Calculations on Nb₃NiB₇ in Cmcm with r2SCAN yield an interband contribution to ε2 at 3 eV of 12 and an interband contribution to ε2 at 5 eV of 10.
With r2SCAN, we obtain for SrNi2Ga9 in P6/mmm a ⟨V_Bader⟩(Sr) of 20.5 Å3, a ⟨V_Bader⟩(Ni) of 13.6 Å3 and a ⟨V_Bader⟩(Ga) of 18.1 Å3.